Simulation summary

| crystal | system | method | remark | result |
|---|---|---|---|---|
| adsorbate-free Ir (111) facet | Ir atom (bonded to 6 O) of intact adsorbed Ir(acac)3, adsorbate coverage of 0.63 per nm² | r²SCAN on r²SCAN+rVV10 geometries | - | net Bader charge of the iridium atom in the ground state 1.51 e; atoms-in-molecules (AIM) charge on Ir with the core vacancy present and its charge counted 1.41 e; adsorbate's uptake of Bader electrons in response to core ionisation (overstates the charge transfer) 0.87 |
| an extra Ir atom in amorphous La2Hf2O7 | charge +1, mean over cells' lowest sites | r2SCAN meta-GGA | a learned potential made the glass | net Bader charge of Ir 0.41 e; total magnetic moment 0.0 μ_B |